Simulation summary

(101) surface of α-cristobalite SiO₂ with 4.9 Q³ silanols/nm², band of the Si-O stretch of OH bonded to Si (mixed with the bend of OH bonded to Si; motion of the slab's own bonds; 9 modes per cell) at the reacting site before the step O-SiMe3* + AlCl3 → O-AlCl2* + SiMe3Cl (earlier: SiMe3(NMe2) binds at O-H and loses NMe2 as HNMe2), 1.6 nm² cell by r2SCAN+rVV10 (remark: not checked against measurements) => surface-normal component of the infrared intensity per cell 700 km/mol